{"compound": "V2O3F3", "space_group": "#1", "method": "r2SCAN+U", "max. atomic-sphere spin moment ms [μB]": 0.77}
{"compound": "AgOsCl6", "space_group": "#84", "method": "r²SCAN", "max. atomic-sphere spin moment ms [μB]": 1.55, "relative energy of the lowest-lying non-altermagnetic spin structure (lowest altermagnet taken as zero) [meV per magnetic atom]": -22}
{"compound": "Sc2V4Si5", "space_group": "#72", "method": "r²SCAN", "max. atomic-sphere spin moment ms [μB]": 0.72}
{"compound": "Sc4CoNi2Zn", "space_group": "#166", "method": "r²SCAN", "max. atomic-sphere spin moment ms [μB]": 1.35}
{"compound": "MgHf2Co2Ir2Al", "space_group": "P-4m2", "method": "r²SCAN", "max. atomic-sphere spin moment ms [μB]": 1.29, "relative energy of the lowest-lying non-altermagnetic spin structure (lowest altermagnet taken as zero) [meV per magnetic atom]": -0.6}
{"compound": "NaNiAsO4", "space_group": "#148", "method": "r2SCAN+U", "max. atomic-sphere spin moment ms [μB]": 1.71}
{"compound": "Nb5V3S20", "space_group": "#8", "method": "r2SCAN+rVV10", "max. atomic-sphere spin moment ms [μB]": 1.52}
{"compound": "Ca2Fe2CP2", "space_group": "#12", "method": "r²SCAN", "max. atomic-sphere spin moment ms [μB]": 1.56}
{"compound": "Fe2VSe4", "space_group": "#12", "method": "r²SCAN", "max. atomic-sphere spin moment ms [μB]": 3.22}
{"compound": "Mn3NiRh2As3", "space_group": "#38", "method": "r²SCAN", "max. atomic-sphere spin moment ms [μB]": 3.93}
{"compound": "CrSn2", "space_group": "#70", "method": "r²SCAN", "max. atomic-sphere spin moment ms [μB]": 3.29, "relative energy of the lowest-lying non-altermagnetic spin structure (lowest altermagnet taken as zero) [meV per magnetic atom]": -17}
{"compound": "Ta4FeAl", "space_group": "#124", "method": "r²SCAN", "max. atomic-sphere spin moment ms [μB]": 1.66}